| compound | symmetry | system | theory | result |
|---|---|---|---|---|
| ordered Ga0.2Al0.8As | Cm | - | MACE-MPA-0 (machine-learned potential) | shear modulus (Hill average) 34.92 GPa; Young's modulus (Hill average) 91.59 GPa; Poisson's ratio (Hill average) 0.311; Vickers hardness (empirical estimate) 5.273 GPa; longitudinal speed of sound in a polycrystal 5.710 km/s; transverse speed of sound in a polycrystal 2.988 km/s |
| Cs2Pb2Cl3I3 | Pmm2 | - | GGA-PBE | hole mass (harmonic mean over directions) 0.262 m_e |
| mercury iodide HgI2 | - | two-dimensional (2D) nanosheet, at the lattice parameters of CdI2 | HSE | theoretical band gap 2.2 eV |
| In3PAs2 | Imm2 | - | r2SCAN+D3(BJ) | shear modulus (Hill average) 30.91 GPa; Young's modulus (Hill average) 79.71 GPa; Poisson's ratio (Hill average) 0.289; Vickers hardness (empirical estimate) 4.667 GPa; longitudinal speed of sound in a polycrystal 4.414 km/s |